First-principles data

hybrid DFT (HSE06) predicts that a (100) slab of calcium zirconium oxide (Ca$_{2}$ZrO$_{4}$) in Pbam, No. 55 (8.5 Å film) has an electron affinity of 3.02 eV.
MS-PBEl gives Ta3NbB4 in Pm-3m a formation energy of -0.60 eV per atom.
DFT (r2SCAN) predicts that a (110) slab of Ba$_{2}$Sr$_{8}$Mg intermetallic in C2/m, No. 12 (18.2 Å film) has a mean distance to the nearest neighbour of 3.876 Å, a distance between the film's outermost nuclei of 18.86 Å and a shortest distance between two atoms of 3.582 Å.
mBEEF predicts that calcium nickel gallium carbide (Ca$_{2}$Ni$_{2}$GaC) in Immm, No. 71 has a density of states within about 0.4 eV of the Fermi level of 0.409 states/eV per atom.
r2SCAN+rVV10 predicts that a neutral Li vacancy defect (v$_{\mathrm{Li}}$) (3-fold site) in lithium magnesium cobalt fluoride (Li$_{2}$MgCoF$_{6}$) in R3, No. 146 (40-atom cell, from the pure elements) has a formation energy of 4.21 eV.
DFT-PBEsol predicts that Cu$_{3}$O$_{2}$F$_{2}$ in P2$_{1}$/c, No. 14 has a spin polarisation near the Fermi level of 0.08 %.
BEEF-vdW predicts that neutral Ti on the In site (Ti$_{\mathrm{In}}$) in Ti$_{6}$InBi intermetallic in Pm$\bar{3}$, No. 200 (32-atom cell) has a density of states within about 0.4 eV of the Fermi level of 1.466 states/eV per atom.
hybrid DFT (HSE06) gives a (100) slab of lanthanum ruthenium germanide (LaRuGe) in P4/nmm, No. 129 (4.3 Å film) a density of states within about 0.2 eV of the Fermi level of 0.893 states/eV per atom.
HISS predicts that the (001) surface of Y2Se3 in Fddd (18.1 Å film) has an electron affinity of 3.34 eV.
DFT (r2SCAN) gives niobium nickel platinum silicide (Nb$_{4}$Ni$_{3}$PtSi$_{8}$) in I$\bar{4}$2m, No. 121 a volume of 14.1 Å³ per atom.
r2SCAN+rVV10 gives a (100) slab of yttrium nickel copper silicide (YNiCuSi$_{2}$) in I$\bar{4}$m2, No. 119 (9.8 Å film) a surface energy of 2.09 J/m².
r2SCAN+SOC gives a (100) slab of Nb$_{2}$WMo$_{6}$ intermetallic in C2/m, No. 12 (12.1 Å film) (remark: doubtful: it includes the strain energy of another functional's geometry) a surface energy of 3.22 J/m².
DFT (r2SCAN) gives a 2D sheet of vanadium tin selenide (VSnSe$_{4}$) a work function of 5.82 eV.
optB88-vdW predicts that Cd-site Li (Li$_{\mathrm{Cd}}$) (site 2 of 4) in Cd$_{4}$MgS$_{2}$Se$_{3}$ in Cm, No. 8 (1 in 12) has a computed widest gap near the Fermi level of 1.029 eV and a computed gap between filled and empty levels of 0.000 eV.
hybrid DFT (HSE06) gives a (100) slab of indium gallium phosphide (In$_{3}$Ga$_{2}$P$_{5}$) in I$\bar{4}$m2, No. 119 (4.0 Å film) an electron affinity of 3.53 eV.
DFT (r2SCAN) predicts that V$_{4}$NiRh$_{3}$ intermetallic in Amm2, No. 38 has a volume of 13.1 Å³ per atom.
DFT (r2SCAN) gives MnCo2PdNi4 in P-4m2 a computed band gap of 0.00 eV.
HISS predicts that the (001) surface of BaPdIn in C2/m (22.8 Å film) (remark: doubtful: it includes the strain energy of another functional's geometry) has a surface energy of 0.41 J/m².
hybrid DFT (HSE06) predicts that neutral Pd on the Ti site (Pd$_{\mathrm{Ti}}$) (site 1 of 2) in Ti$_{2}$Pt$_{3}$Pd$_{3}$ intermetallic in P6$_{3}$/mmc, No. 194 (48-atom cell, from the pure elements) (remark: doubtful: it includes the strain energy of another functional's geometry) has a formation energy of 3.69 eV.
DFT (LDA) gives Cu-site Bi (Bi$_{\mathrm{Cu}}$) in copper chromium telluride (CuCr$_{2}$Te$_{4}$) in I4$_{1}$/amd, No. 141 (1 in 4) (remark: doubtful: it includes the strain energy of another functional's geometry) a substitution energy of 1.23 eV.
PET-MAD-S 1.6+D3(BJ) (machine-learned potential) gives a sheet of Al2S2Se in C2/m (1 layer) a cleavage energy of 0.38 J/m².
DFT-PBEsol predicts that Cu substituting for Ni in rutile NiF2 in P42/mnm (1 in 8) has a computed widest gap near the Fermi level of 0.696 eV and a computed gap between filled and empty levels of 0.000 eV. Measurements on undoped NiF2 (P42/mnm) find a band gap of 9.0 eV.
r2SCAN+rVV10 gives Zn-site Cu (Cu$_{\mathrm{Zn}}$) in lanthanum zinc carbide (LaZnC) in C2/m, No. 12 (1 in 8) a density of states within about 0.4 eV of the Fermi level of 0.667 states/eV per atom.
DFT (LDA) predicts that a neutral S vacancy (next to 1 Ni and 2 Ta) in a sheet of NiTa2S6 (27-atom cell, from the pure elements) (remark: doubtful: it includes the strain energy of another functional's geometry) has a formation energy of 2.70 eV.